Computed values

r²SCAN+D3(BJ) run on PbPdS4 (C2/m, No. 12), at the lattice parameters of PdSnS4 finished: average nearest-neighbor distance = 2.431 angstrom, mean distance between the lead site and the 6 closest atoms = 2.630 angstrom
r²SCAN+rVV10 run on W3Ti2S4Se6 (P3m1, No. 156) finished: frequency of the lowest Γ-point optical mode (negative values denote imaginary frequencies) = 13.48 cm^-1
r²SCAN run on PtIn2 (Fm-3m) finished: formation enthalpy = -0.61 eV/atom
PBEsol run on MgCdSSe (Pmm2), +1.6% biaxial strain in the (010) plane finished: energy difference ΔE with respect to the unstrained lattice = 3.119 meV atom⁻¹, mean in-plane stress (negative in compression) = 1.331 GPa
r²SCAN run on NiBa3O4 (R-3c, No. 167) finished: lattice constant a = 7.825 angstrom, lattice constant c = 16.68 angstrom, density ρ = 6.021 g/cc, average nearest-neighbor distance = 2.274 angstrom, distance from nickel to the closest atom in its first coordination shell = 1.816 angstrom, longest center-to-vertex distance in the Ni coordination polyhedron = 1.816 angstrom
AM05 run on SnGaV4C2 (P-6m2, No. 187) finished: formation enthalpy = -0.49 eV/atom
HSE06 run on RbKZnO2 (I4mm) finished: calculated band gap Eg = 3.43 eV
LDA run on Mg2CdZn3Te6 (P3m1) finished: formation enthalpy = -0.53 eV/atom
LDA run on Au2BrI (P-421m), at 0.5 GPa (remark: without LO-TO splitting) finished: top zone-centre optical mode = 237 cm^-1
r²SCAN run on Sc2Se2Te (Immm, No. 71) finished: V/N = 27.1 Å^3/atom
PBEsol run on PbSnZn2Sb4 (I-4, No. 82), at 6 gigapascals finished: V/N = 28.6 Å^3/atom
HSE06 run on AgSbF6 (R-3) (remark: without LO-TO splitting) finished: top zone-centre optical mode = 636 cm^-1